Relaxed structures from a DFT study of acetic acid adsorbed on Ge(111), with one Cl on each top Ge atom

They can include metastable forms and reference structures, such as a clean host or a free molecule. Learned potentials proposed many of the starting structures, and made any amorphous part.

A slab (C2Cl9Ge54H13O2), relaxed in r2SCAN+rVV10 with the first 27 atoms held:
80
Lattice="11.9997 0 0 -5.9999 10.3921 0 0 0 32" pbc="T T F"
H 0 0 5
H 4 0 5
H 8 0 5
H -2 3.464 5
H 2 3.464 5
H 6 3.464 5
H -4 6.928 5
H 0 6.928 5
H 4 6.928 5
Ge 0 0 6.541
Ge 4 0 6.541
Ge 8 0 6.541
Ge -2 3.464 6.541
Ge 2 3.464 6.541
Ge 6 3.464 6.541
Ge -4 6.928 6.541
Ge 0 6.928 6.541
Ge 4 6.928 6.541
Ge 0 2.309 7.357
Ge 4 2.309 7.357
Ge 8 2.309 7.357
Ge -2 5.773 7.357
Ge 2 5.773 7.357
Ge 6 5.773 7.357
Ge -4 9.237 7.357
Ge 0 9.237 7.357
Ge 4 9.237 7.357
Ge 0.002 2.308 9.793
Ge 4.004 2.308 9.793
Ge 8.004 2.305 9.793
Ge -1.997 5.771 9.793
Ge 2.003 5.771 9.794
Ge 6.003 5.771 9.793
Ge -3.997 9.236 9.793
Ge 0.003 9.235 9.793
Ge 4.002 9.236 9.793
Ge 2.005 1.153 10.61
Ge 6.005 1.152 10.614
Ge 10.005 1.151 10.617
Ge 0.005 4.616 10.616
Ge 4.005 4.616 10.616
Ge 8.005 4.614 10.611
Ge -1.996 8.08 10.613
Ge 2.004 8.079 10.615
Ge 6.003 8.081 10.611
Ge 10.009 1.149 13.067
Ge 2.006 1.15 13.055
Ge 6.006 1.151 13.063
Ge 0.008 4.612 13.065
Ge 4.005 4.612 13.065
Ge 8.007 4.611 13.058
Ge -1.993 8.081 13.061
Ge 2.007 8.079 13.065
Ge 6.007 8.08 13.058
Ge -1.992 3.459 13.841
Ge 2.008 3.455 13.845
Ge 6.009 3.459 13.841
Ge -3.992 6.92 13.827
Ge 0.006 6.923 13.837
Ge 4.011 6.923 13.838
Ge -5.987 10.386 13.844
Ge -1.994 10.389 13.839
Ge 2.008 10.388 13.84
Cl 0.067 0.006 15.997
Cl 3.981 0.007 15.99
Cl 2.012 3.444 15.997
Cl -1.99 3.461 15.995
Cl 6.015 3.458 15.995
Cl 0.004 6.927 15.997
Cl 4.016 6.925 15.997
Cl 7.981 6.914 15.983
Cl 2.012 10.384 15.997
H -2.116 7.902 18.118
O -4.008 10.222 18.64
H 6.462 8.539 18.684
C -3.743 9.061 18.821
O 7.305 8.098 18.864
C -2.375 8.485 19.005
H -1.653 9.286 19.135
H -2.358 7.806 19.857

A slab (C2Cl9Ge54H13O2), relaxed in r2SCAN+rVV10 with the first 27 atoms held:
80
Lattice="11.9997 0 0 -5.9999 10.3921 0 0 0 32" pbc="T T F"
H 0 0 5
H 4 0 5
H 8 0 5
H -2 3.464 5
H 2 3.464 5
H 6 3.464 5
H -4 6.928 5
H 0 6.928 5
H 4 6.928 5
Ge 0 0 6.541
Ge 4 0 6.541
Ge 8 0 6.541
Ge -2 3.464 6.541
Ge 2 3.464 6.541
Ge 6 3.464 6.541
Ge -4 6.928 6.541
Ge 0 6.928 6.541
Ge 4 6.928 6.541
Ge 0 2.309 7.357
Ge 4 2.309 7.357
Ge 8 2.309 7.357
Ge -2 5.773 7.357
Ge 2 5.773 7.357
Ge 6 5.773 7.357
Ge -4 9.237 7.357
Ge 0 9.237 7.357
Ge 4 9.237 7.357
Ge 0.002 2.307 9.794
Ge 4.003 2.307 9.793
Ge 8.003 2.307 9.792
Ge -1.997 5.771 9.793
Ge 2.002 5.771 9.795
Ge 6.002 5.771 9.793
Ge -3.997 9.236 9.793
Ge 0.005 9.236 9.792
Ge 4.002 9.236 9.793
Ge 2.004 1.152 10.614
Ge 6.005 1.151 10.614
Ge 10.004 1.152 10.614
Ge 0.003 4.615 10.617
Ge 4.004 4.615 10.615
Ge 8.004 4.616 10.609
Ge -1.994 8.081 10.61
Ge 2.005 8.079 10.617
Ge 6.003 8.08 10.612
Ge 2.005 1.15 13.063
Ge 6.006 1.151 13.061
Ge 10.004 1.153 13.062
Ge 0.004 4.614 13.067
Ge 4.007 4.613 13.064
Ge 8.006 4.613 13.055
Ge -1.994 8.081 13.057
Ge 2.005 8.082 13.068
Ge 6.004 8.082 13.06
Ge -1.996 3.46 13.845
Ge 2.007 3.46 13.84
Ge 6.01 3.458 13.839
Ge -3.993 6.923 13.825
Ge 0.005 6.924 13.839
Ge 4.008 6.923 13.837
Ge -5.995 10.389 13.84
Ge -1.992 10.388 13.839
Ge 2.007 10.391 13.847
Cl 8.011 0.003 15.998
Cl 6.048 3.442 15.991
Cl 9.955 3.437 15.997
Cl 2.01 3.457 15.996
Cl -3.959 6.924 15.981
Cl 0.005 6.921 15.998
Cl 4.021 6.916 15.997
Cl -5.99 10.382 15.995
Cl -1.987 10.383 15.993
H 6.168 5.938 18.161
O 8.052 3.602 18.649
H -2.406 5.276 18.683
C 7.796 4.764 18.837
O -3.246 5.722 18.871
C 6.434 5.346 19.04
H 5.71 4.547 19.17
H 6.429 6.018 19.898

A slab (C2Cl9Ge54H13O2), relaxed in r2SCAN+rVV10 with the first 27 atoms held:
80
Lattice="11.9997 0 0 -5.9999 10.3921 0 0 0 32" pbc="T T F"
H 0 0 5
H 4 0 5
H 8 0 5
H -2 3.464 5
H 2 3.464 5
H 6 3.464 5
H -4 6.928 5
H 0 6.928 5
H 4 6.928 5
Ge 0 0 6.541
Ge 4 0 6.541
Ge 8 0 6.541
Ge -2 3.464 6.541
Ge 2 3.464 6.541
Ge 6 3.464 6.541
Ge -4 6.928 6.541
Ge 0 6.928 6.541
Ge 4 6.928 6.541
Ge 0 2.309 7.357
Ge 4 2.309 7.357
Ge 8 2.309 7.357
Ge -2 5.773 7.357
Ge 2 5.773 7.357
Ge 6 5.773 7.357
Ge -4 9.237 7.357
Ge 0 9.237 7.357
Ge 4 9.237 7.357
Ge 0.002 2.307 9.794
Ge 4.002 2.307 9.795
Ge 8.002 2.307 9.793
Ge -1.997 5.771 9.793
Ge 2.003 5.772 9.793
Ge 6.002 5.771 9.793
Ge -3.997 9.236 9.793
Ge 0.004 9.237 9.792
Ge 4.002 9.236 9.792
Ge 2.003 1.151 10.617
Ge 6.004 1.153 10.617
Ge 10.004 1.152 10.614
Ge 0.005 4.615 10.614
Ge 4.004 4.616 10.615
Ge 8.004 4.615 10.613
Ge -1.994 8.081 10.611
Ge 2.004 8.081 10.613
Ge 6.004 8.08 10.61
Ge 2.005 1.15 13.067
Ge 6.008 1.149 13.068
Ge 10.007 1.148 13.062
Ge 0.006 4.615 13.063
Ge 4.005 4.617 13.064
Ge 8.008 4.613 13.061
Ge -1.992 8.078 13.057
Ge 2.006 8.08 13.06
Ge 6.005 8.08 13.055
Ge -1.992 3.457 13.84
Ge 2.007 3.46 13.84
Ge 6.007 3.461 13.838
Ge -3.992 6.924 13.826
Ge 0.009 6.924 13.84
Ge 4.007 6.926 13.839
Ge -5.993 10.384 13.844
Ge -1.993 10.386 13.84
Ge 2.011 10.386 13.848
Cl -1.991 3.458 15.995
Cl 2.011 3.457 15.997
Cl 6.011 3.469 15.998
Cl -3.973 6.949 15.982
Cl 0.012 6.924 15.993
Cl 4.011 6.959 15.991
Cl -1.991 10.381 15.998
Cl 2.021 10.379 15.998
Cl 5.965 10.35 15.997
H 6.188 5.853 18.149
O 5.138 8.656 18.655
H -4.638 9.141 18.671
C 6.014 7.848 18.835
O -4.676 8.191 18.859
C 5.83 6.378 19.038
H 4.778 6.156 19.189
H 6.425 6.03 19.882

A slab (C2Cl9Ge54H13O2), relaxed in r2SCAN+rVV10 with the first 27 atoms held:
80
Lattice="11.9997 0 0 -5.9999 10.3921 0 0 0 32" pbc="T T F"
H 0 0 5
H 4 0 5
H 8 0 5
H -2 3.464 5
H 2 3.464 5
H 6 3.464 5
H -4 6.928 5
H 0 6.928 5
H 4 6.928 5
Ge 0 0 6.541
Ge 4 0 6.541
Ge 8 0 6.541
Ge -2 3.464 6.541
Ge 2 3.464 6.541
Ge 6 3.464 6.541
Ge -4 6.928 6.541
Ge 0 6.928 6.541
Ge 4 6.928 6.541
Ge 0 2.309 7.357
Ge 4 2.309 7.357
Ge 8 2.309 7.357
Ge -2 5.773 7.357
Ge 2 5.773 7.357
Ge 6 5.773 7.357
Ge -4 9.237 7.357
Ge 0 9.237 7.357
Ge 4 9.237 7.357
Ge 0.002 2.308 9.794
Ge 4.003 2.307 9.793
Ge 8.003 2.307 9.793
Ge -1.997 5.771 9.793
Ge 2.001 5.771 9.794
Ge 6.002 5.772 9.792
Ge -3.997 9.236 9.793
Ge 0.004 9.235 9.793
Ge 4.002 9.237 9.794
Ge 2.004 1.152 10.615
Ge 6.005 1.151 10.613
Ge 10.004 1.153 10.617
Ge 0.003 4.615 10.618
Ge 4.003 4.616 10.612
Ge 8.004 4.616 10.61
Ge -1.995 8.08 10.613
Ge 2.005 8.079 10.615
Ge 6.004 8.081 10.612
Ge 6.006 1.149 13.061
Ge 2.005 1.152 13.063
Ge 10.004 1.156 13.067
Ge 0.001 4.614 13.067
Ge 4.003 4.614 13.059
Ge 8.008 4.613 13.055
Ge -1.993 8.08 13.061
Ge 2.004 8.08 13.065
Ge 6.005 8.082 13.06
Ge 2.005 3.461 13.841
Ge 6.008 3.46 13.829
Ge -3.993 6.923 13.829
Ge 0.007 6.922 13.843
Ge 4.008 6.923 13.833
Ge -5.995 10.389 13.841
Ge -1.994 10.388 13.839
Ge 2.008 10.388 13.843
Ge -1.997 3.462 13.856
Cl 6.029 3.449 15.987
Cl 2.015 3.461 15.995
Cl 9.965 3.484 16.002
Cl -3.966 6.912 15.988
Cl 0.012 6.922 15.996
Cl 4.025 6.913 15.994
Cl -5.989 10.38 15.996
Cl -1.988 10.385 15.994
Cl 2.011 10.384 15.996
H 6.157 5.748 17.55
O 5.943 5.784 18.496
O 7.893 4.674 18.593
C 6.943 5.158 19.155
C 6.699 5.152 20.632
H 5.764 4.634 20.847
H 6.589 6.175 20.992
H 7.524 4.661 21.138
